First-principles data

Formula  Space group  Case  Method  Remark  Result
SnB2O3F2  P31m, No. 157  Be_B  r2SCAN+rVV10 with HSE06 band edges  further charges may be stable  number of unpaired electrons in the 0 charge state 1; number of unpaired electrons in the -1 charge state 0.00
Ba4RhSbO8  Cmmm, No. 65  V_Ba, 4j site at (0, 0.14, 0.5)  r2SCAN with HSE06 band edges  further charges may be stable  number of unpaired electrons in the -1 charge state 1; number of unpaired electrons in the -2 charge state 0.00
Ba2OTe  P4/nmm, No. 129  K_Ba, on the 2a site, fractional coordinates 0.75, 0.25, 0  r2SCAN+rVV10 with HSE06 band edges  further charges may be stable  number of unpaired electrons in the 0 charge state 1; number of unpaired electrons in the -1 charge state 0.00
LaSiP3  P2_1/c, No. 14  Ge_P, 4e site (0.16, 0.06, 0.46)  r2SCAN with HSE06 band edges  -  number of unpaired electrons in the +1 charge state 0.00; number of unpaired electrons in the 0 charge state 1; number of unpaired electrons in the -1 charge state 0.00
Na4Pt3TiO8  C2/m  Na vacancy, site 4f at 0.25 0.25 0.5  r2SCAN with HSE06 band edges  further charges may be stable  number of unpaired electrons in the 0 charge state 1; number of unpaired electrons in the -1 charge state 0.00
Al3O3N  R-3m, No. 166  C_O  r2SCAN with HSE06 band edges  further charges may be stable  number of unpaired electrons in the +4 charge state 0.00; number of unpaired electrons in the +3 charge state 1; number of unpaired electrons in the +2 charge state 0.00; number of unpaired electrons in the +1 charge state 1; number of unpaired electrons in the 0 charge state 0.00; number of unpaired electrons in the -1 charge state 1
Cu2HgSiTe2Se2  C2  Mn on Cu's site  r2SCAN+rVV10 with HSE06 band edges  further charges may be stable  number of unpaired electrons in the +1 charge state 5
lithium orthogermanate  Cmcm, No. 63  C_O, 8g site at (0.2, 0.54, 0.25)  r2SCAN with HSE06 band edges  further charges may be stable  number of unpaired electrons in the +4 charge state 0.00; number of unpaired electrons in the +2 charge state 0.00; number of unpaired electrons in the 0 charge state 2; number of unpaired electrons in the -1 charge state 1
Bi2S6O21  P-1, No. 2  Mg_Bi, crystallographic site 2i, (x, y, z) = (0.34, 0.41, 0.72)  r2SCAN+rVV10 with HSE06 band edges  further charges may be stable  number of unpaired electrons in the 0 charge state 1; number of unpaired electrons in the -1 charge state 0.00
HfGeO4  I41/a  Fe on Hf's site  r2SCAN with HSE06 band edges  -  number of unpaired electrons in the -4 charge state 4
Zn2As2O7  C2/c  Mo on As's site, site 8f at 0.07 0.48 0.87  r2SCAN with HSE06 band edges  -  number of unpaired electrons in the +1 charge state 0.00; number of unpaired electrons in the 0 charge state 1; number of unpaired electrons in the -1 charge state 0.00
KNaTe  Pnma, No. 62  N_Te  r2SCAN+rVV10 with HSE06 band edges  -  number of unpaired electrons in the +2 charge state 1; number of unpaired electrons in the +1 charge state 0.00; number of unpaired electrons in the 0 charge state 1; number of unpaired electrons in the -1 charge state 0.00
Cd2TeSe  P-4m2  Eu on Cd's site  r2SCAN+rVV10 with HSE06 band edges  -  number of unpaired electrons in the +1 charge state 6; number of unpaired electrons in the 0 charge state 7
MgO  Fm-3m  Co on Mg's site  r2SCAN with HSE06 band edges  -  number of unpaired electrons in the +2 charge state 1; number of unpaired electrons in the +1 charge state 0.00; number of unpaired electrons in the 0 charge state 3; number of unpaired electrons in the -1 charge state 2
zinc diarsenide  P2_1/c, No. 14  Te_As, 4e site (0.39, 0.58, 0.72)  r2SCAN with HSE06 band edges  -  number of unpaired electrons in the +1 charge state 0.00; number of unpaired electrons in the 0 charge state 1; number of unpaired electrons in the -1 charge state 0.00
Ag3BiO3  I41  N on O's site, site 8b at 0.04 0.91 0.66  r2SCAN with HSE06 band edges  -  number of unpaired electrons in the 0 charge state 1; number of unpaired electrons in the -1 charge state 0.00
rhombohedral lithium metaniobate  R3c, No. 161  Nb_Li  r2SCAN with HSE06 band edges  further charges may be stable  number of unpaired electrons in the +4 charge state 0.00; number of unpaired electrons in the +3 charge state 1; number of unpaired electrons in the +2 charge state 0.00
sillimanite (Al2SiO5)  -  Si_i  r2SCAN with HSE06 band edges  -  number of unpaired electrons in the +4 charge state 0.00; number of unpaired electrons in the +3 charge state 1; number of unpaired electrons in the +2 charge state 0.00; number of unpaired electrons in the +1 charge state 1; number of unpaired electrons in the 0 charge state 0.00; number of unpaired electrons in the -3 charge state 1
Bi2O2(SO4)  C2/c  Cl on O's site, site 8f at 0.25 0.47 0.62  r2SCAN with HSE06 band edges  -  number of unpaired electrons in the +1 charge state 0.00; number of unpaired electrons in the 0 charge state 1; number of unpaired electrons in the -1 charge state 0.00
Sr5SeS4  C2/m, No. 12  Li_Sr, crystallographic site 4i, (x, y, z) = (0.4, 0, 0.6)  r2SCAN+rVV10 with HSE06 band edges  -  number of unpaired electrons in the +2 charge state 1; number of unpaired electrons in the +1 charge state 0.00; number of unpaired electrons in the 0 charge state 1; number of unpaired electrons in the -1 charge state 0.00
CdGaPS  R3m  Ga vacancy  r2SCAN with HSE06 band edges  -  number of unpaired electrons in the +3 charge state 0.00; number of unpaired electrons in the +1 charge state 0.00; number of unpaired electrons in the -2 charge state 1; number of unpaired electrons in the -3 charge state 0.00
Sr7Hf(BO3)6  R-3  Ni on Hf's site  r2SCAN with HSE06 band edges  further charges may be stable  number of unpaired electrons in the 0 charge state 0.00; number of unpaired electrons in the -1 charge state 1; number of unpaired electrons in the -2 charge state 2; number of unpaired electrons in the -3 charge state 1; number of unpaired electrons in the -4 charge state 0.00
lead(II) tellurite  P4_1, No. 76  V_Te  r2SCAN with HSE06 band edges  further charges may be stable  number of unpaired electrons in the +1 charge state 1; number of unpaired electrons in the 0 charge state 2; number of unpaired electrons in the -2 charge state 0.00; number of unpaired electrons in the -4 charge state 0.00
In8As7P  F-43m, No. 216  As_In, 16e site (0.13, 0.13, 0.13)  r2SCAN+rVV10 with HSE06 band edges  further charges may be stable  number of unpaired electrons in the +1 charge state 1; number of unpaired electrons in the 0 charge state 0.00